## monoclinic ordered Cd0.5Zn0.5WO4 [P2, No. 3], -1% equibiaxial strain in (001)
PBEsol results
remark: doubtful
harmonic average of the effective mass of holes over crystal directions: 1.069 m₀

## ordered GeS0.5Se0.5, isolated sheet
PBE results
harmonic average of the effective mass of holes over crystal directions: 0.164 m₀

## monoclinic silicon dioxide [Cc, No. 9], uniaxially strained by -4.5% along [100], zero transverse strain
r2SCAN results
remark: doubtful
harmonic average of the effective mass of holes over crystal directions: 2.305 m₀

## AgAuRe2O8 [I-4]
r2SCAN results
remark: doubtful
harmonic average of the effective mass of holes over crystal directions: 2.366 m₀

## Y2HfZrO7 [Cm], on the lattice of Y2HfGeO7
PW91 results
remark: doubtful
harmonic average of the effective mass of holes over crystal directions: 1.859 m₀

## monoclinic CsSbSe2 [P2/c, No. 13]
WC results
harmonic average of the effective mass of holes over crystal directions: 1.705 m₀

## rhombohedral Al6GaN7 [R3m, No. 160]
r2SCAN results
harmonic average of the effective mass of holes over crystal directions: 0.731 m₀

## scheelite-type silver pertechnetate [I41/a, No. 88], P = 3 GPa
mBJ results
remark: doubtful
harmonic average of the effective mass of holes over crystal directions: 2.587 m₀

## monoclinic AlGa2N4Y [Pm, No. 6]
rVV10 results
harmonic average of the effective mass of holes over crystal directions: 1.813 m₀

## monoclinic NbO10Ta2V [Pm, No. 6]
PBE results
harmonic average of the effective mass of holes over crystal directions: 3.126 m₀

## tetragonal ordered CaTi0.5Zr0.5O3 [P4/mmm, No. 123], P = 8 GPa
mBJ results
remark: doubtful
harmonic average of the effective mass of holes over crystal directions: 1.536 m₀

## rhombohedral Al2N4ScY [R-3m, No. 166]
PBE results
remark: doubtful: the gap is so narrow that the bands may be inverted
harmonic average of the effective mass of holes over crystal directions: 0.408 m₀

## monoclinic O7ScSi2Y [C2, No. 5]
LDA results
remark: doubtful
harmonic average of the effective mass of holes over crystal directions: 2.295 m₀

## hexagonal sodium antimonide [P63/mmc, No. 194], +1.5% (0001) biaxial strain, out-of-plane dimension fixed
r2SCAN results
harmonic average of the effective mass of holes over crystal directions: 0.335 m₀
E_strained − E_unstrained: 2.408 meV atom⁻¹
average in-plane stress (tensile positive): 0.849 GPa

## monoclinic ordered Sn0.2Ge0.8Te [Cm, No. 8]
PBEsol results
remark: doubtful: the gap is so narrow that the bands may be inverted
harmonic average of the effective mass of holes over crystal directions: 0.047 m₀

## trigonal germanium(IV) nitride [P31c, No. 159], +4.5% (0001) biaxial strain, out-of-plane dimension fixed
PBE results
remark: doubtful
harmonic average of the effective mass of holes over crystal directions: 1.354 m₀